Formula & Space group & System & Functional & Remark & Result \\
\hline
Li2WF6 & P-31m & - & DFT-PBEsol & doubtful: the average over energy may be far from the value at the Fermi level itself, and can even change the other way & N(E) within ~0.4 eV of E_F 0.904 states/eV per atom \\
RhCu2Al3 & P-3m1 & neutral aluminum-on-rhodium antisite defect (Al_Rh), 36-atom host supercell & DFT-PBEsol & - & N(E) within ~0.4 eV of E_F 0.261 states/eV per atom \\
TaNbCoSi2 & Imm2 & - & DFT-HSE06 & - & N(E) within ~0.4 eV of E_F 0.425 states/eV per atom; Voigt–Reuss–Hill shear modulus 147.8 GPa; aggregate Young's modulus Y (VRH) 367.2 GPa; mixing energy relative to Nb2CoSi2 and Ta2CoSi2 in the Immm structure -2.055 meV atom⁻¹; ν_VRH 0.242; polycrystalline longitudinal elastic wave velocity v_l 6.811 km s⁻¹ \\
Hf2Se3 & R-3 & - & DFT-r2SCAN & - & N(E) within ~0.4 eV of E_F 0.389 states/eV per atom \\